Computed values

crystal & symmetry & system & method & result \\
\hline
cubic lanthanum aluminum oxide (La3AlO) & Pm-3m, No. 221 & - & r²SCAN+rVV10 & net spin moment 0.00 μ_B/atom \\
rhombohedral hafnium tantalum carbide (Hf4Ta4C7) & R3m, No. 160 & no spin & r²SCAN & enthalpy of formation -0.89 eV/atom \\